First-principles data

compound; symmetry; case; functional; remark; result
monoclinic IrSiTe; P2₁/c; (100) facet, 17.3 Å thick film; HSEsol; -; electron affinity 4.65 eV
CaCd2; P63/mmc; (10-10) surface, 15.4 Å film; SevenNet-l3i5 (machine-learned potential); -; specific surface energy 0.38 J/m2
tetragonal CdZn₄O₅; I4̄; -; SCAN; -; calculated energy band gap 0.69 eV
cubic Sc₆Ga₂O; Fm3̄m; neutral gallium on the scandium site (Ga_{Sc}), cell size N_atoms = 36; GGA-PBEsol; -; density of states within about 0.4 eV of the Fermi energy 0.927 states/eV per atom
monoclinic Rb₂CN₂ (rubidium carbodiimide); C2/m; -; r²SCANh; -; "calculated widest gap in the density of states around EF 4.037 eV; calculated electronic gap between occupied and empty levels 4.037 eV"
hexagonal Hf₄ZnAlN₂; P6̄m2; neutral aluminum vacancy defect (Vac_{Al}), 32 atoms per supercell, pure elements as reference; HSE06 hybrid DFT; doubtful: it includes the strain energy of another functional's geometry; formation enthalpy 3.52 eV
FeTi2O5; Cmcm; neutral O vacancy (next to 2 Fe and 2 Ti), 48-atom cell; r²SCAN+rVV10; -; "total magnetization of the cell 22 μ_B; maximum spin magnetic moment on a single atom 3.547 μ_B"
Na2UO4; Pbam; -; HISS+SOC; -; calculated minimum direct band gap 4.648 eV